First-principles data

With CAM-B3LYP, we obtain for orthorhombic Ba₂PdO₄ (Cmmm, orthorhombic) a calculated minimum direct energy gap of 4.999 eV.
With LAK, we obtain for hexagonal AuCuGa₂O₄ (P6̄m2, hexagonal) a calculated minimum direct energy gap of 1.796 eV.
Calculations on tetragonal BaGaAlSe₄ (P4/nbm, tetragonal) (-0.75% biaxial strain in the (001) plane) with rev-vdW-DF2 yield a calculated minimum direct energy gap of 1.968 eV.
With HISS, we obtain for monoclinic PoCl (C2/m, monoclinic) (+2.25% biaxial strain in the (001) plane, other dimensions held) a calculated minimum direct energy gap of 1.257 eV.